Formula, System, Theory, Remark, Result
SiO2/4H-SiC(11-20) interface, C atom (bonded to 4 Si at 1.85 to 2.15 Å; 3.0 Å from the defect's centre; 3.8 Å into the 4H-SiC from the interface) at a C vacancy (charge -2; 6.9 Å into the 4H-SiC from the interface) in a stack, HSE06 ΔSCF, atoms' shifts narrowly missed their lab check; one small model of the interface, core-level C 1s binding-energy shift (relative to the mean line inside the 4H-SiC without the defect) -1.39 eV
surface-hydroxylated m-ZrO2(-111) (4.5 OH_br/nm²), "C atom (bonded to H, 2 C and Hf; C-C 1.46 Å, C-Hf 2.42 Å) of intact adsorbed HfCp2Cl2, adsorption density 0.75 nm⁻²", r2SCAN ΔSCF on r2SCAN+rVV10 geometries, "not checked against measurements; partly dissociated, with a bond stretched by over 18%; at best metastable, as a reacted form is lower; a bond of the surface opens", "core-level C 1s binding-energy shift (relative to C bonded to H, 2 C and Hf in gaseous HfCp2Cl2) -2.42 eV; initial-state part of the C 1s shift (relative to C bonded to H, 2 C and Hf in gaseous HfCp2Cl2) -1.26 eV; final-state (screening) part of the C 1s shift (relative to C bonded to H, 2 C and Hf in gaseous HfCp2Cl2) -1.16 eV"